First-principles data

* bare Pt(111), surface Pt atom (bonded to 9 Pt, and to Hf of the adsorbate; 0.1 Å above the adsorbate-free surface's top heavy atom; one of 2 alike) beside intact adsorbed Hf(NMe2)4, coverage 0.94 per nm²: RPBE ΔSCF on r2SCAN+rVV10 geometries (remark: its lab check passed, but had no case like this) Pt 4f7/2 core-level binding energy relative to E_F (calibrated against one experimental peak) 70.97 eV, Pt 4f7/2 CLS relative to the substrate component -0.09 eV
* bare Cu(111) surface, Pt atom (in C8H13Pt; bonded to 7 C, and to 3 Cu of the surface) of the adsorbed product of the step Pt(MeCp)Me3 → Pt(MeCp)Me2* + Me*, coverage 1.14 per nm²: RPBE ΔSCF on r2SCAN+rVV10 geometries (remark: its lab check passed, but had no case like this; its calibration, in a metal, may not carry over; the product may have lower forms; less sure for a transition metal in a compound) Pt 4f7/2 core-level binding energy relative to E_F (calibrated against one experimental peak) 72.50 eV